Calculated properties

crystal, symmetry, system, functional, remark, result, expt.
CeCuSb₂, "P4/nmm, no. 129", -, DFT-r2SCAN, -, density 7.65 g/cm³; energy above competing phases -10 meV/atom; cohesive energy 4.02 eV/atom; states at Fermi level 0.48 per eV per atom, -
thorium germanate, "I4₁/a, no. 88", -, DFT-r2SCAN, -, density 7.99 g/cm³; energy above competing phases -8 meV/atom; cohesive energy 6.55 eV/atom, "density = 7.98 g/cm³ (scheelite (α), directly measured density)"
BiSb₇Te₁₂, "C2/m, no. 12", iron on the antimony site, "the study of a defect (r2SCAN+rVV10, against HSE06's band edges)", -, "defect's formation energy in mid-gap, under the growth that favours it 0.37 eV", -
cubic perovskite BaPaO₃, -, -, DFT-r2SCAN, -, computed least direct gap 0.29 eV, -
Sc₃GaN (310), "Pm3̄m, no. 221", -, DFT-r2SCAN, -, surface energy 1.8 J/m², -
Au₆Zn₈Sn (112̄3), "R3̄, no. 148", -, DFT-r2SCAN, -, work function 4.4 eV, -
Ti₂TaSe₄, "C2/m, no. 12", -, DFT-r2SCAN, the magnetic order is undecided, net moment 0.1 μB per atom, -
Ta₃Mo₂, "R3̄m, no. 166", -, DFT-r2SCAN, -, density 14.41 g/cm³; energy above competing phases -1 meV/atom; cohesive energy 7.20 eV/atom; states at Fermi level 0.74 per eV per atom, -